Calculated properties

MgZnO2(11-20) surface in P3m1, #156, 8.2 Å film | SevenNet-l3i5 (machine-learned potential) | surface energy per unit area: 1.10 J/m2
PtNiSi2(100) surface in Pmn2_1, #31, 7.0 Å film | DFT-PBEsol (remark: doubtful: it includes the strain energy of another functional's geometry) | surface energy per unit area: 1.98 J/m2
CrPtTe2(10-10) surface in P-3m1, #164, 10.9 Å film | DFT-PBE (remark: doubtful: it includes the strain energy of another functional's geometry) | surface energy per unit area: 0.15 J/m2
NbGa3(100) surface in I4/mmm, #139, 7.5 Å film | MACE-MPA-0 (machine-learned potential) | surface energy per unit area: 1.47 J/m2
Ta5NbN6 in P-62m, (10-10) surface, 4.5 Å film | DFT-PBE (remark: doubtful: it includes the strain energy of another functional's geometry) | surface energy per unit area: 3.37 J/m2
CdHgSeTe(11-20) surface in P3m1, #156, 8.9 Å film | DFT (LDA) (remark: doubtful: it includes the strain energy of another functional's geometry) | surface energy per unit area: 0.26 J/m2
PtNiGe2(010) surface in P2_1/m, #11, 5.5 Å film | DFT (LDA) (remark: doubtful: it includes the strain energy of another functional's geometry) | surface energy per unit area: 1.73 J/m2
OsRuB4 in Pmm2, (110) surface, 9.7 Å film | DFT-PBEsol | surface energy per unit area: 2.36 J/m2
Pb7S6Se(110) surface in C2/m, #12, 8.3 Å film | DFT (LDA) (remark: doubtful: it includes the strain energy of another functional's geometry) | surface energy per unit area: 0.48 J/m2
SnGeSeTe(010) surface in R3m, #160, 4.2 Å film | DFT-PBEsol | surface energy per unit area: 0.27 J/m2
Ti2CN(110) surface in P4/mmm, #123, 4.2 Å film | DFT-r2SCAN (remark: doubtful: it includes the strain energy of another functional's geometry) | surface energy per unit area: 1.69 J/m2
RhCo(11-20) surface in P-6m2, #187, 4.0 Å film | PET-OMat-S (machine-learned potential) | surface energy per unit area: 2.35 J/m2
Cu3Sn(100) surface in Pmmn, #59, 4.3 Å film | MACE-MPA-0 (machine-learned potential) | surface energy per unit area: 0.75 J/m2
CdSnMoO6(11-20) surface in P312, #149, 8.0 Å film | DFT-PBE | surface energy per unit area: 0.80 J/m2
FeTi2S4 in C2/m, (001) surface, 15.2 Å film | SevenNet-0 (machine-learned potential) | surface energy per unit area: 1.31 J/m2
HfNiGeSi(010) surface in P2_1/m, #11, 3.7 Å film | DFT-PBE (remark: doubtful: it includes the strain energy of another functional's geometry) | surface energy per unit area: 1.49 J/m2